Calculations on the aqueous equilibrium [Ga(H2O)6]³⁺ + C2F3O2⁻ ⇌ [Ga(C2F3O2)(H2O)5]²⁺ + H2O (ligand, in any protonation state: trifluoroacetate) with PBE0-D3(BJ)/SMD//B3LYP-D4 with 12 explicit outer waters (remark: the same calculation in ωB97M-V/SMD missed its lab check; the method's mean absolute error on like measurements is 2.2 log units) yield a log10 K_assoc at T = 25 °C of 3.9.
With r²SCAN, we obtain for an O atom (bonded to 3 In and 1 Ga; 2.76 Å from the defect) at an O vacancy (charge 0; the missing O was bonded to 1 In and 2 Ga; nearest metals Ga at 2.0 Å, In at 2.1 Å, Ga at 2.3 Å, In at 2.4 Å and In at 3.2 Å) in amorphous indium gallium oxide with an atomic In:Ga ratio of 2:1 (remark: not checked against measurements; a learned potential made the glass; with the core hole its sign may differ) an initial-state chemical shift of the O 1s binding energy from its mean in the defect-free film of 0.22 eV and an initial-state O 1s core-level shift (CLS) from the same atom's binding energy in the pristine structure of 0.16 eV.